DFT results

At the r²SCAN+U level, Ac4MgCr3O12 (P-1) shows a field gradient Vzz (Mg) of -1.03 ×10²¹ V/m², a field gradient's asymmetry (Mg) of 0.05, a quadrupole coupling size (Mg) of 4.96 MHz and a highest NQR line (Mg) of 1.49 MHz.